First-principles data

* orthorhombic LaAgInGa₂ (space group Imm2, orthorhombic): GGA-PBEsol minimum optical phonon frequency ω_min at the Γ point (imaginary modes negative) 60.30 cm^-1, electron-phonon coupling strength λ 0.286, electron MFP at room temperature 11.39 nm
* rhombohedral Pb₄Hg₂SnTe₇ (space group R3m, rhombohedral): GGA-PBEsol ρ_calc 8.535 g/cm^3, avg. NN distance rNN 3.118 Å, lattice parameter along the a axis 4.466 Å, c-axis length 75.77 Å, avg. NN distance at the Hg site (6 neighbors) 3.053 Å
* NbPdAl (space group I4mm), on the lattice of NbPdGa: GGA-PBEsol D(E) averaged from about 0.2 eV below to about 0.2 eV above EF 0.344 states/eV per atom, ⟨vF⟩ 5.110 10⁵ m/s, unscreened plasma energy averaged over polarisation directions 4.244 eV, intraband plasma energy for polarisation parallel to the basal plane 4.498 eV, Drude plasma energy ħω_p along the c axis 3.685 eV, direction-averaged resistivity scaling figure of merit (ρ0λ) 16.04 10⁻¹⁶ Ω m²
* CrC2 (space group P6/mmm): r²SCAN (remark: not the ground state) formation energy 0.89 eV atom⁻¹
* hexagonal ZrAuIn (space group P6₃mc, hexagonal): r²SCAN (ρλ)_c 47.78 10⁻¹⁶ Ω m²
* Hg5SSe3Te (space group R3m): B1WC calculated Eg 0.00 eV
* tetragonal SrCaRu₂Si₂ (space group P4mm, tetragonal): optB88-vdW D(E) averaged from about 0.4 eV below to about 0.4 eV above EF 0.435 states/eV per atom
* rhombohedral KSnP (space group R3m, rhombohedral): r²SCAN lattice parameter along the a axis 3.994 Å, c-axis length 19.32 Å, ρ_calc 3.524 g/cm^3, avg. NN distance rNN 2.830 Å